{"compound": "orthorhombic PaVO5", "space_group": "#28", "method": "r²SCAN", "average volume per atom [Å³ per atom]": 13}
{"compound": "trigonal ZnPa2O6", "space_group": "#162", "method": "r2SCANh", "average volume per atom [Å³ per atom]": 14}